According to HSE12s, cubic intermetallic CoMo (space group Pm$\bar{3}$m) (remark: not the ground state) has an atomic volume of 13.6 Å^3/atom. At the PET-OMat-S (machine-learned potential) level, orthorhombic intermetallic Mg$_2$La$_3$Sn (space group Cmmm) shows an atomic volume of 30.9 Å^3/atom. At the MACE-MPA-0 (machine-learned potential) level, hexagonal cadmium zinc oxide CdZnO$_2$ (space group P6$_3$/mmc) shows an atomic volume of 16.0 Å^3/atom. According to r2SCAN+rVV10, monoclinic magnesium osmium oxide MgOsO$_4$ (space group P2/c) has an atomic volume of 10.7 Å^3/atom.